DFT results

We ran hybrid DFT (HSE06) on Al5 As1 In1 N5 [#156] and found that its density of states within about 0.4 eV of the Fermi level is 0.070 states/eV per atom.